Simulation summary

At the PBEsol level, Pt2CuGa (Pmmm) shows an average DOS within approximately ±0.2 eV of the Fermi level of 0.256 states/eV per atom, a ⟨vF⟩ of 8.482 10⁵ m/s, a Voigt–Reuss–Hill shear modulus of 65.33 GPa, a Hill Young's modulus EH of 178.3 GPa, a free-carrier plasma energy averaged over all directions of 6.514 eV and an orientationally averaged ρλ figure of merit of 11.23 10⁻¹⁶ Ω m².

According to PBEsol, Mn5SbAs4 (Immm) has a volume per atom of 16.9 Å³ per atom.

According to r2SCAN, Mg6CuGa (I4/mmm) has a volume per atom of 19.7 Å³ per atom.

At the evGW@r2SCAN level, GeMn2Se4 (I-42m) shows a calculated band gap Eg of 2.49 eV.

At the PBEsol level, LaNiP (I41md) shows a softest optical mode frequency at q = 0 (negative if unstable) of 95.60 cm^-1.

At the PBEsol+SOC level, LaLuH4 (P4/nmm) (2 + 2 superlattice) shows an average DOS within approximately ±0.4 eV of the Fermi level of 0.262 states/eV per atom.

According to HSE06, Nb2WZn (P4/mmm) has a formation energy per atom of -0.03 eV per atom.

At the PET-OMat-S (machine-learned potential) level, TiRu5 (Cmmm) (remark: without LO-TO splitting) shows an ω_max(Γ) of 239 cm^-1.

At the SevenNet-0 (machine-learned potential) level, ScRhGe (P-62m) shows a volume per atom of 16.8 Å³ per atom.

According to PBEsol, K2AgSbO4 (I-4) (+2% biaxial strain in the (001) plane, other dimensions held) (remark: without LO-TO splitting) has an ω_max(Γ) of 653 cm^-1.

At the HSE06 level, Ag2GaAl2 (P-3m1) (on the lattice of Pd2GaAl2) shows an average DOS within approximately ±0.2 eV of the Fermi level of 0.241 states/eV per atom.

At the HSE06 level, BaIrO6Pd (P312) ((0001) biaxial strain, ε∥ = -2.4%, ε⊥ = 0) shows a calculated band gap Eg of 1.48 eV.

At the SevenNet-l3i5 (machine-learned potential) level, BaHN (I4mm) shows a softest optical mode frequency at q = 0 (negative if unstable) of 138.8 cm^-1.

At the HSE06 level, AlO3Si (P-31m) (with the lattice vectors of InSiO3) shows a calculated minimum vertical band gap of 3.947 eV.

Experimentally, Hg3I2Te2 (C2/c) has a band gap of 1.93 eV. At the HSE06 level, Hg3I2Te2 (I213) shows a calculated minimum vertical band gap of 2.531 eV.

At the PBEsol level, SrRuP (P4/nmm) (-2.4% biaxial strain in the (001) plane) shows a volume per atom of 22.9 Å³ per atom.